PBEsol predicts that Cd substituting for Cu (site 2 of 3) in Cu2O3 (space group Cmmm) (1 in 12) has an electronic density of states near the Fermi level (within about 0.4 eV) of 0.635 states/eV per atom, a spin polarisation near the Fermi level of -4.21 %, a total spin magnetic moment of the cell of 2.062 μB and a largest atomic spin magnetic moment of 0.133 μB. rev-vdW-DF2 gives a (11-20)-oriented surface of rhombohedral Al2N4ScY (space group R3m) (6.2 Å film) an electron affinity χ of 2.61 eV. HSE12s gives a (001)-oriented surface of monoclinic Cu2Y3Zn4 (space group C2/m) (22.7 Å film) (remark: doubtful: it includes the strain energy of another functional's geometry) a surface energy γ of 1.04 J/m^2. LDA gives Al_B in monoclinic nickel monoboride (NiB) (space group C2/c) (1 in 16) an electronic density of states near the Fermi level (within about 0.4 eV) of 0.459 states/eV per atom. mBEEF gives the (101) surface of Ir3Si (space group I4/mcm) (6.6 Å film) an electronic density of states near the Fermi level (within about 0.2 eV) of 0.824 states/eV per atom. r2SCAN gives Si_Ga in rhombohedral GaRu4Zr3 (space group R-3m) (1 in 4) a cell parameter a of 4.510 Å, a lattice constant c of 22.16 Å, an average nearest-neighbor distance at the 14-coordinate dopant site of 2.898 Å and a ΔV_atom/V_atom of -0.375 %. r2SCAN gives Zn_In in monoclinic InPt4 (space group C2/c) (1 in 6) a substitution energy of 0.39 eV. r2SCAN predicts that a (010)-oriented surface of monoclinic ordered InP0.5Sb0.5 (space group Cm) (4.4 Å film) has an electron affinity χ of 3.54 eV.